Computed values

amorphous phase of In-Ga-Zn-O with 3:1:1 cation stoichiometry, Ga atom (bonded to 5 O at 1.84 to 2.13 Å), quenched structure 1, no defects by r2SCAN with semicore states (remark: such values missed their lab check; a learned potential made the glass) -> ⁷¹Ga QCC (C_Q) -16.4 MHz
second transition state in the aqueous oxidation of the Si-Si bond of SiH2-SiH2 in the ring SiH2(SiH2)3 (a cluster model of amorphous silicon) by HO2⁻, 3 further explicit waters, etchant at 1 mol/L, multistep oxidation; at this point: Si-Si breaks by B3LYP-D4/C-PCM -> Si–Si distance to the leaving group 3.193 Å, magnitude of the imaginary wavenumber 66 cm⁻¹